crystal; symmetry; theory; remark; highest phonon wavenumber at q = 0 (without LO–TO splitting) [cm^-1]
Cl1 Tl1; Cmcm, orthorhombic; r2SCAN+rVV10; without LO-TO splitting; 112
Se5 Sn1; C2/m, monoclinic; r2SCAN+rVV10; without LO-TO splitting; 265